| crystal | space group | functional | average electron effective mass [m_e] |
|---|---|---|---|
| tetragonal ZnAmCl4 | I41/a, no. 88 | r2SCAN+rVV10 | 0.39 |
| orthorhombic LiLaTe2 | Pmmn, no. 59 | r2SCAN+rVV10 | 0.49 |
| monoclinic C8H4O4Zn | P21/c, no. 14 | r2SCAN+rVV10 | 6.40 |
| orthorhombic lanthanum tetraphosphate (La2P4O13) | C2221, no. 20 | r²SCAN | 25.00 |